First-principles data

We ran EAM (force field) on β-NiAl and found that its longitudinal wave speed c$_L$ in a polycrystal is 4.971 km/s, its polycrystalline shear wave velocity is 2.133 km/s and its elastic Debye temperature θ$_D$ is 302.7 K.